r2SCAN on r2SCAN+rVV10 geometries run on a free-standing (-111) film of 6 cation layers cut from monoclinic (P21/c) ZrO2, with 2 H2O taken up on each face, doped with 2 Y for Zr and 1 O vacancy per 44 Å² cell, dopants in the second cation layer (remark: not checked against measurements; sensitive to the arrangement of H) finished: dopant-induced shift in the vacuum-level step ΔE_vac (dopant side minus far side) = -0.39 eV
r2SCAN+rVV10//rev-vdW-DF2 run on CH3CH(CH3)OH adsorbed on the (111) face of rhodium with an existing adlayer of 1.9 acac/nm², 1.57 nm² cell, acac: acetylacetonate (remark: the same calculation in rev-vdW-DF2 missed its lab check on clean surfaces; the slab's lower magnetic state isn't used; the clean surface's cell may differ in width) finished: coverage-induced change in adsorption energy from the clean surface (positive if weaker) = -0.30 eV
r2SCAN molecular dynamics run on Sb2Te3, recoiling Sb atom, tetradymite structure, bonded to 6 Te, 140-atom cell at 0 K, at r2SCAN+rVV10's lattice, kicked about 3° off [0001], 53° from pointing at a bonded neighbour, on a line that passes 2.2 Å from the Te atom 4.8 Å ahead, one trajectory after a recoil of 4.38 eV (remark: an atom ends near the limit at which its site counts as vacant) finished: residual Sb vacancy count = 1, residual Te vacancy count = 0.00
DFT (PBEsol) run on bare α-quartz SiO2(0001), closed by siloxane bridges, band of the symmetric Si-C stretch of CH3 bonded to Si (mixed with the motion of the slab's own bonds; one mode per cell) at the reacting site after the step SiMe3(NMe2) → SiMe3* + NMe2*, 1.4 nm² cell (remark: not checked against measurements; the product may have lower forms; less sure, as it couples to atoms that were held; rough, from few k-points) finished: IIR per cell (in-plane, x + y) = 6.8 km/mol
transition-state theory with Eckart tunneling on PBE0-D3(BJ)//ωB97X-D3(BJ) run on vapor-phase conversion of YCl3 and SiCl3 into YCl2 and SiCl4 by an abstraction mechanism (remark: not checked against measurements; in ωB97M-V at 300 °C it's limited by the products' separation, so only an upper bound; overstated, as the saddle lies below the reactants) finished: log10 of the bimolecular rate constant in cm³/(molecule·s) at 100 °C (high-pressure limit) = -18.9, log10 of the bimolecular rate constant in cm³/(molecule·s) at 200 °C (high-pressure limit) = -17.0, log10 of the bimolecular rate constant in cm³/(molecule·s) at 300 °C (high-pressure limit) = -15.8, log10 of the bimolecular rate constant in cm³/(molecule·s) at 400 °C (high-pressure limit) = -14.9
r2SCAN-D4//ωB97X-D3(BJ) run on intermediate of the gas-phase ligand exchange Cu(acac)2 + Al(C2H5)3 → Cu(C2H5)(acac) + Al(C2H5)2(acac), doublet, with both the old and the new bonds; acac: acetylacetonate (remark: not checked against measurements) finished: enthalpy at 298 K with respect to the infinitely separated reactants = -93.2 kJ mol⁻¹
RPBE run on Ge solute at the Σ11 (332)/[1-10] symmetrical tilt grain boundary of bcc Mo, one solute atom per 0.93 nm² (remark: only its sign in r2SCAN was checked against measurements) finished: Δ(2γ_int) per solute atom in the Rice-Wang model, solute at its most stable site on either fracture surface (negative = embrittling) = -1.29 eV
r2SCAN meta-GGA run on alpha-aluminium oxide, interstitial nitrogen atom (N_i), net spin 2 μB at charge +1 and 1 μB at charge 0 (remark: the same atoms are lower as another defect; this method missed its lab check) finished: donor level (0/+1) above Ev = 1.64 eV, donor level (0/+1) below Ec = 5.51 eV